Task: estimate the PBE0@PBE result for defect chalcopyrite Al<sub>2</sub>CdTe<sub>4</sub> (ε_[100] = -1%, uniaxial).
Answer: calculated bandgap 2.97 eV

Task: estimate the rev-vdW-DF2 result for Pb<sub>2</sub>Cs<sub>2</sub>ClBr<sub>5</sub> (Fmm2) (biaxially strained by -1.6% in the (010) plane).
Answer: electron effective mass 0.23 m₀

Task: estimate the SevenNet-l3i5 (machine-learned potential) result for Nb<sub>2</sub>S<sub>5</sub> (Cmmm) (remark: doubtful: it relaxed to a cell whose proportions differ from the given one's by over 8%; without LO-TO splitting).
Answer: ω<sub>max</sub>(Γ) 371 1/cm

Q: What does SCAN give for NiPtGe<sub>2</sub> (P2<sub>1</sub>/m) (biaxially strained by +0.5% in the (001) plane)?
A: The DOS near E<sub>F</sub> (about ±0.2 eV) is 0.336 states/eV per atom.

Task: estimate the DFT-r2SCAN result for Ti<sub>3</sub>NbHf<sub>2</sub>C<sub>6</sub> (C2/m).
Answer: minimum distance from Ti to its nearest neighbors 2.192 Å and longest Ti–X distance (X = first-shell neighbor) 2.227 Å

Task: estimate the MACE-MPA-0 (machine-learned potential) result for Co2NiAg2CuAl6 (Pmm2) (remark: without LO-TO splitting).
Answer: ω<sub>max</sub>(Γ) 344 1/cm

Q: What does DFT-PBE give for C14 Laves phase Fe<sub>2</sub>Ti (P6<sub>3</sub>/mmc) (remark: doubtful)?
A: The volumetric mass density is 6.945 g/cm3, the average nearest-neighbor distance is 2.497 Å, the lattice parameter a is 4.766 Å, the lattice constant c is 7.756 Å and the avg. NN distance at the Fe site (6 neighbors) is 2.386 Å.
In the lab, Fe2Ti (P63/mmc) shows a = 4.777, c = 7.807 Å (MgZn2 type, 64.6 at% Fe).

Task: estimate the DFT-PBEsol result for NbTaAl<sub>2</sub>Se<sub>8</sub> (C2/m).
Answer: DOS near E<sub>F</sub> (about ±0.4 eV) 0.279 states/eV per atom

Q: What does DFT-r2SCAN give for MoW3S6Se2 (Cm) (-0.8% uniaxial strain along [001])?
A: The calculated bandgap is 0.90 eV.

Task: estimate the PET-OMat-S (machine-learned potential) result for Ru4Pb3Si (R3).
Answer: V/N 18.1 Å^3/atom

Q: What does MACE-MPA-0 (machine-learned potential) give for La4Zr3O12 (R-3) (remark: without LO-TO splitting)?
A: The ω<sub>max</sub>(Γ) is 696 1/cm.

Q: What does DFT-PBEsol give for ScHf2Zr (Pmm2)?
A: The volumetric mass density is 9.297 g/cm3, the average nearest-neighbor distance is 3.100 Å, the lattice parameter a is 3.181 Å, the unit cell dimension b is 5.013 Å, the lattice constant c is 5.524 Å and the avg. NN distance at the Sc site (12 neighbors) is 3.148 Å.

Task: estimate the rSCAN result for Cu<sub>2</sub>AgPt (R-3m).
Answer: DOS near E<sub>F</sub> (about ±0.2 eV) 0.312 states/eV per atom and mean magnitude of the group velocity on the Fermi surface 9.534 10⁵ m/s

Q: What does PET-OMAD-S (machine-learned potential) give for BiTaCs<sub>2</sub>S<sub>6</sub> (Fm-3m)?
A: The Voigt–Reuss–Hill shear modulus is 17.59 GPa, the E<sub>VRH</sub> is 47.14 GPa, the elastic constant C<sub>11</sub> is 113.2 GPa, the elastic constant C<sub>12</sub> is 17.05 GPa and the elastic constant C<sub>44</sub> is 7.57 GPa.

Q: What does DFT-PBE give for TiZrSn<sub>2</sub>O<sub>6</sub> (Pmm2)?
A: The E<sub>form</sub> is -2.37 eV/atom.

Task: estimate the DFT-r2SCAN result for monoclinic K4TiCO6 (C2).
Answer: E<sub>form</sub> -2.14 eV/atom